First-principles data

Compound	System	Method	Remark	Harmonic freq. (intensity-weighted avg.) [1/cm]	Harmonic wavenumber ν̃ of the deuterated analogue (D instead of H) [1/cm]
pristine Si(001)(2×1)	band of the rock of GeH3 bonded to Ge (2 modes per cell) at the reacting site after the step GeH4(g) → GeH3* + H* (at neighbouring atoms of two dimers in one row (bare Si and bare Ge)), 2.4 nm² cell	r2SCAN+rVV10	the product may have lower forms	454	333